We ran r2SCAN meta-GGA on Ni-site Mo at the Σ11 symmetric tilt grain boundary with (113) boundary plane and [1-10] tilt axis in fluorite NiSi2 (0.72 nm² per solute atom) (remark: not checked against measurements) and found that its segregation energy from a substitutional site in bulk NiSi2 (negative if bound) (most stable site) is -0.71 eV.